Computed values

r²SCAN run on trigonal TaNbSi₃C₅ (space group P3m1), under 3 GPa (remark: doubtful: the average over energy may be far from the value at the Fermi level itself, and can even change the other way) finished: density of states within about 0.2 eV of the Fermi level = 0.315 states/eV per atom
LDA run on CdCuO2 (space group I-42d) finished: density of states within about 0.2 eV of the Fermi level = 0.645 states/eV per atom, spin polarisation near the Fermi level = -32.70 %, largest spin moment on one atom = 0.484 μB
TPSS run on AgAu2InSb2 (space group P-4m2) finished: density of states within about 0.2 eV of the Fermi level = 0.350 states/eV per atom
HSE06 run on tetragonal Cd₄Bi₂O (space group I4/mmm) finished: density of states within about 0.2 eV of the Fermi level = 0.205 states/eV per atom
r2SCAN+rVV10 run on RuIr5 (space group Cmmm) finished: density of states within about 0.2 eV of the Fermi level = 0.820 states/eV per atom
HSE06+D3(BJ) run on HfNbSnS6 (space group R3) finished: density of states within about 0.2 eV of the Fermi level = 0.170 states/eV per atom
optPBE-vdW run on HfSn2 (space group Cmcm), -2.25% biaxial strain in the (001) plane finished: density of states within about 0.2 eV of the Fermi level = 0.401 states/eV per atom, energy relative to the unstrained cell = 7.616 meV/atom, mean in-plane stress, positive in tension = -2.411 GPa
MS-PBEl run on orthorhombic In₃AsS₂ (space group Immm) finished: density of states within about 0.2 eV of the Fermi level = 0.251 states/eV per atom
LDA run on tetragonal RuNiCu₄ (space group P4/mmm) finished: density of states within about 0.2 eV of the Fermi level = 0.668 states/eV per atom
r2SCAN+D3(BJ) run on rhombohedral titanium monofluoride (space group R-3m), ε_biax = +2% in the (0001) plane, all other strains zero (remark: doubtful: the average over energy may be far from the value at the Fermi level itself, and can even change the other way) finished: density of states within about 0.2 eV of the Fermi level = 0.397 states/eV per atom, mean Fermi velocity = 1.165 10⁵ m/s
r²SCAN run on BaRuAs2 (space group R-3m) finished: density of states within about 0.2 eV of the Fermi level = 0.526 states/eV per atom, Drude plasma energy (mean over directions) = 3.164 eV, Drude plasma energy (in the basal plane) = 3.688 eV, Drude plasma energy (along c) = 1.680 eV, resistivity times mean free path, ρλ (mean over directions) = 21.77 10⁻¹⁶ Ω m², resistivity times mean free path, ρλ (in the basal plane) = 16.28 10⁻¹⁶ Ω m²
WC run on Ti3AlC (space group Pm-3m), +2.4% biaxial strain in the (001) plane, other dimensions held finished: density of states within about 0.2 eV of the Fermi level = 0.669 states/eV per atom, energy relative to the unstrained cell = 20.49 meV/atom, mean in-plane stress, positive in tension = 8.483 GPa
MS2 run on tetragonal Hf₂TaCN₂ (space group I4mm) finished: density of states within about 0.2 eV of the Fermi level = 0.266 states/eV per atom
PBEsol run on orthorhombic PtNi₅ (space group Cmmm) finished: density of states within about 0.2 eV of the Fermi level = 1.601 states/eV per atom, spin polarisation near the Fermi level = -73.58 %, largest spin moment on one atom = 0.691 μB
PBEsol run on cubic Ba₃CaAu (space group Pm-3m) finished: density of states within about 0.2 eV of the Fermi level = 0.821 states/eV per atom, shear modulus (Hill average) = 9.27 GPa, Young's modulus (Hill average) = 23.75 GPa, elastic constant C11 = 34.10 GPa, elastic constant C12 = 10.07 GPa, elastic constant C44 = 7.79 GPa
r2SCAN-L run on rhombohedral Nb₂Cr₃Co (space group R-3m) finished: density of states within about 0.2 eV of the Fermi level = 1.571 states/eV per atom